Pd7Se4 (P21212): theory against experiment

Density. Calculations give 9.27 g/cm³ with r²SCAN+rVV10, 9.12 g/cm³ with r2SCAN and 9.21 g/cm³ with HSE06. In the lab it is 9.39 g/cm³ (annealed at 405 C).